- YCu4Si2 (Cmmm): r²SCAN signed spin polarisation of the current (majority +, minority −) 0.00 %, minimum plasma energy ħω_p over all directions 5.72 eV, ω_p (maximum over directions) 6.72 eV, ρλ figure of merit 11.8 10⁻¹⁶ Ω m², resistivity–mean free path product along the most favorable axis 10.3 10⁻¹⁶ Ω m², resistivity × electron MFP, worst axis 13.3 10⁻¹⁶ Ω m²
- Al9 Pd2 Sr1 (I4₁/amd, #141): r²SCAN signed spin polarisation of the current (majority +, minority −) 0.00 %, minimum plasma energy ħω_p over all directions 2.80 eV, ω_p (maximum over directions) 4.78 eV, ρλ figure of merit 19.4 10⁻¹⁶ Ω m², resistivity–mean free path product along the most favorable axis 12.4 10⁻¹⁶ Ω m², resistivity × electron MFP, worst axis 27.0 10⁻¹⁶ Ω m²
- Ca1 Ni2 Si2 (I4/mmm, #139): r²SCAN signed spin polarisation of the current (majority +, minority −) 0.00 %, minimum plasma energy ħω_p over all directions 5.42 eV, ω_p (maximum over directions) 5.48 eV, ρλ figure of merit 9.6 10⁻¹⁶ Ω m², resistivity–mean free path product along the most favorable axis 8.9 10⁻¹⁶ Ω m², resistivity × electron MFP, worst axis 11.4 10⁻¹⁶ Ω m²
- Co1 Ge1 Sc1 (Pnma, #62): r²SCAN signed spin polarisation of the current (majority +, minority −) 0.00 %, minimum plasma energy ħω_p over all directions 1.39 eV, ω_p (maximum over directions) 1.55 eV, ρλ figure of merit 52.6 10⁻¹⁶ Ω m², resistivity–mean free path product along the most favorable axis 46.4 10⁻¹⁶ Ω m², resistivity × electron MFP, worst axis 60.3 10⁻¹⁶ Ω m²
- NiRhAl2 (P4/mmm): r²SCAN signed spin polarisation of the current (majority +, minority −) 0.00 %, minimum plasma energy ħω_p over all directions 5.02 eV, ω_p (maximum over directions) 5.50 eV, ρλ figure of merit 11.1 10⁻¹⁶ Ω m², resistivity–mean free path product along the most favorable axis 10.2 10⁻¹⁶ Ω m², resistivity × electron MFP, worst axis 11.7 10⁻¹⁶ Ω m²
- Cu1 Dy1 Pb1 (P6₃mc, #186): r²SCAN signed spin polarisation of the current (majority +, minority −) 0.00 %, minimum plasma energy ħω_p over all directions 1.36 eV, ω_p (maximum over directions) 2.29 eV, ρλ figure of merit 72.8 10⁻¹⁶ Ω m², resistivity–mean free path product along the most favorable axis 59.5 10⁻¹⁶ Ω m², resistivity × electron MFP, worst axis 130.8 10⁻¹⁶ Ω m²
- Rh5CdGa4 (P4/mmm): r²SCAN signed spin polarisation of the current (majority +, minority −) 0.00 %, minimum plasma energy ħω_p over all directions 4.13 eV, ω_p (maximum over directions) 4.83 eV, ρλ figure of merit 19.7 10⁻¹⁶ Ω m², resistivity–mean free path product along the most favorable axis 18.2 10⁻¹⁶ Ω m², resistivity × electron MFP, worst axis 23.6 10⁻¹⁶ Ω m²
- Al2 Mn1 (P4/mmm, #123): r²SCAN signed spin polarisation of the current (majority +, minority −) 0.00 %, minimum plasma energy ħω_p over all directions 3.61 eV, ω_p (maximum over directions) 4.03 eV, ρλ figure of merit 14.1 10⁻¹⁶ Ω m², resistivity–mean free path product along the most favorable axis 13.6 10⁻¹⁶ Ω m², resistivity × electron MFP, worst axis 15.1 10⁻¹⁶ Ω m²